[r2SCAN] LiTe2F9 (space group P-1, triclinic): V/N = 13.8 A^3/atom
[r2SCAN+rVV10] RbK5O3 (space group C2/m, monoclinic): mean Bader atomic volume of rubidium = 32.2 Å^3, mean Bader atomic volume of potassium = 24.5 Å^3, mean Bader atomic volume of oxygen = 24.6 Å^3
[r2SCAN+U] AgCrO2F2 (space group P21/m, monoclinic): heat of formation = -1.72 eV/atom
[r2SCAN] NbV2Mo2 (space group R-3m, rhombohedral): elastic shear modulus = 74.9 GPa, Young's modulus of elasticity = 202 GPa, Poisson ratio = 0.35, mass density = 8.50 g/cm^3, bulk modulus −V(∂P/∂V) = 217 GPa, universal elastic anisotropy index = 0.78
[r2SCAN] Sc4NiPdCu2 (space group R-3m, rhombohedral): heat of formation = -0.47 eV/atom
[r2SCAN+U] BiCrNbO6 (space group Cmm2, orthorhombic): closest Nb–O contact distance = 1.89 angstrom, closest Cr–O contact distance = 1.97 angstrom, closest Bi–O contact distance = 2.12 angstrom
[r2SCAN] NpPtSb (space group F-43m): net magnetic moment μ = 0.00 μB/atom
[r2SCAN+rVV10] Cs2CuMnS4 (space group Fddd): closest Mn–S contact distance = 2.13 angstrom, closest Cu–S contact distance = 2.27 angstrom, closest Cs–S contact distance = 3.48 angstrom
[r2SCAN] D019 Co3Pt (space group P63/mmc): shortest Co–Co distance = 2.44 angstrom, closest Co–Pt contact distance = 2.60 angstrom
[r2SCAN] Ca2HfPt4Si3 (space group P-4m2, tetragonal): imaginary part of the dielectric constant due to interband transitions at 0.5 eV = 76, imaginary part of the dielectric constant due to interband transitions at 0.75 eV = 40, imaginary part of the dielectric constant due to interband transitions at 1 eV = 23, imaginary part of the dielectric constant due to interband transitions at 1.25 eV = 18, imaginary part of the dielectric constant due to interband transitions at 1.5 eV = 19, imaginary part of the dielectric constant due to interband transitions at 2 eV = 13
[r2SCAN] Ti6CuAl5 (space group Cmmm, orthorhombic): net magnetic moment μ = 0.00 μB/atom
[r2SCAN] Ag2ZrIn (space group Fm-3m, cubic): B0 = 115 GPa
[HSE06] Ba3Fe2RhO9 (space group P-3m1): maximum magnitude of the atomic-sphere moment μ(Fe) = 3.87 μB, maximum magnitude of the atomic-sphere moment μ(Rh) = 1.36 μB, maximum magnitude of the atomic-sphere moment μ(O) = 0.25 μB
[r2SCAN] Ca8Rh2Pt (space group Cm, monoclinic): closest Ca–Rh contact distance = 2.82 angstrom, closest Ca–Pt contact distance = 2.97 angstrom
[r2SCAN] Ca3Rh4Ge4 (space group Immm, orthorhombic): heat of formation = -0.79 eV/atom
[r2SCAN] BaCaRhIn2 (space group P4/mmm, tetragonal): imaginary part of the dielectric constant due to interband transitions at 3 eV = 9.1, imaginary part of the dielectric constant due to interband transitions at 5 eV = 5.5